We ran PBEsol on the hafnium cobalt boride HfCo2B2 (space group I4/mmm, #139) (compare: mixture) and found that its electronic band gap from the PBE functional revised for solids (PBEsol) is 0.00 eV. When Heusler InTiNi2 (compare: mixture) is calculated with PBEsol, the electronic band gap from the PBE functional revised for solids (PBEsol) is 0.00 eV. When magnesium nitride chloride (space group R-3m, #166) (compare: mixture) is calculated with PBEsol, the electronic band gap from the PBE functional revised for solids (PBEsol) is 2.36 eV. We ran PBEsol on BeGeP2 (space group I-42d) (compare: mixture) and found that its electronic band gap from the PBE functional revised for solids (PBEsol) is 0.74 eV. We ran PBEsol on Y3InN (space group Pm-3m) (compare: mixture) and found that its electronic band gap from the PBE functional revised for solids (PBEsol) is 0.00 eV. We ran PBEsol on the zirconium nitride Zr4N3 (space group C2/m, #12) (compare: mixture) and found that its electronic band gap from the PBE functional revised for solids (PBEsol) is 0.00 eV.